First-principles data

Calculations on a neutral F interstitial in KAuF4 [I4/mcm] (24-atom cell, from the pure elements) with SevenNet-l3i5 (machine-learned potential) yield a defect formation energy of -0.15 eV.
Calculations on a neutral tungsten-on-selenium antisite defect (WSe) in a sheet of WSe2 (tungsten(IV) selenide) (36-atom supercell, Se-rich conditions) with r2SCAN meta-GGA (remark: doubtful: it includes the strain energy of another functional's geometry) yield a defect formation energy of 8.23 eV.
With DFT (PBEsol), we obtain for a neutral Ga-on-Al antisite in Ga3AlAsSb3 [R3m] (under -1.5% of biaxial strain in the (0001) plane (on the ordered crystal's own axes), 32-atom cell, from the pure elements) (remark: doubtful) a defect formation energy of 0.18 eV.
With r2SCAN+D3(BJ), we obtain for a neutral vacancy on the tungsten sublattice (VW) in TaWS3Se [P3m1] (24-atom host supercell, chemical potentials taken from the elemental phases) a defect formation energy of 5.39 eV.
Calculations on a neutral vacancy on the oxygen sublattice (VO) (site 1 of 2) in InScO3 [R32] (40-atom host supercell, chemical potentials taken from the elemental phases) with MACE-MPA-0+D3(BJ) (machine-learned potential) yield a defect formation energy of 4.39 eV.
Calculations on a neutral phosphorus-on-gallium antisite defect (PGa) (next to 3 As and 1 P) in Ga3PAs2 [Imm2] (30-atom host supercell, chemical potentials taken from the elemental phases) with PET-OMat-S (machine-learned potential) yield a defect formation energy of 2.38 eV.
Calculations on a neutral interstitial oxygen atom (O_{i}) in TaNbCo6 [P-6m2] (24-atom host supercell, chemical potentials taken from the elemental phases) with r2SCAN+rVV10 yield a defect formation energy of -1.14 eV.
Calculations on a neutral Ti vacancy (site 2 of 3) in Ti3VSi2C2 [P3m1] (32-atom cell, from the pure elements) with SevenNet-l3i5 (machine-learned potential) yield a defect formation energy of 4.33 eV.